NaLiFe(PO4)F [Pnma] | DFT-HSE06 | calculated minimum direct energy gap 3.77 eV